Computed values

Q: What does r2SCANh give for Nb₃TaK₄O₈F₈ [P2/c]?
A: The theoretical band gap with spin-orbit coupling is 3.80 eV, the density is 4.02 g/cm³ and the energy above competing phases is 24 meV/atom.